* tetragonal GaHf5Mn4 (space group P4/mmm, no. 123), (110)-oriented surface, 8.9 Å thick layer: HSE06 (remark: doubtful: it includes the strain energy of another functional's geometry) surface energy per unit area 0.99 J/m^2
* SnGe2Si5 (space group Pm), C substituting for Ge (next to 3 Si and 1 Sn), 1 in 8: HISS theoretical largest gap near E_F 0.835 eV, theoretical HOMO-LUMO energy gap ΔE_HL 0.835 eV
* orthorhombic CuLa2Sn6 (space group Amm2, no. 38), (010)-oriented surface, 6.7 Å thick layer: HISS (remark: doubtful) DOS within ~0.2 eV of E_F 0.336 states/eV per atom
* trigonal CdSe3Zn2 (space group P3m1, no. 156), (11-20)-oriented surface, 6.1 Å thick layer: PET-OMAD-S (machine-learned potential) surface energy per unit area 0.37 J/m^2
* rhombohedral AlB3P4 (space group R3m, no. 160), substitutional S impurity at the P site (site 3 of 4), 1 out of 16: HSE06 theoretical largest gap near E_F 0.323 eV, theoretical HOMO-LUMO energy gap ΔE_HL 0.000 eV
* rhombohedral Ag3Al6Ga2 (space group R-3m, no. 166), substitutional In impurity at the Al site (next to 9 Al and 3 Ga), 1 out of 24: r²SCAN+SOC (remark: doubtful) DOS within ~0.4 eV of E_F 0.309 states/eV per atom
* orthorhombic AuCaIn (space group Pnma, no. 62), (100)-oriented surface, 3.6 Å thick layer: PBEsol (remark: doubtful) DOS within ~0.2 eV of E_F 0.586 states/eV per atom
* orthorhombic HgS4SeZn4 (space group Imm2, no. 44), (010)-oriented surface, 7.8 Å thick layer: PBEsol+D3(BJ) (remark: doubtful: it includes the strain energy of another functional's geometry) surface energy per unit area 0.77 J/m^2
* orthorhombic Fe2LaNP (space group Cmcm, no. 63): HSE06 (remark: doubtful: it includes the strain energy of another functional's geometry) ΔE_f -0.22 eV per atom
* monoclinic Fe3Si4 (space group C2/m, no. 12), (001)-oriented surface, 4.4 Å thick layer: PBEsol magnetization M 0.51 μ_B/atom
* AlB2-type B2V (space group P6/mmm, no. 191), substitutional Co impurity at the vanadium site, x_Co = 25%: r2SCAN DOS within ~0.4 eV of E_F 0.433 states/eV per atom
* Cs2S (space group Pnma), (010) surface, 13.2 Å film: HSE06 theoretical bandgap 2.25 eV